DFT results

With DFT (PBEsol), we obtain for cubic AlCo₂Si (space group Fm-3m, no. 225) a density of states N(E) averaged over approximately E_F ± 0.4 eV of 0.469 states/eV per atom, a spin polarisation of the electronic states near the Fermi level of 18.09 % and a highest spin magnetic moment among all atomic sites of 0.597 μB.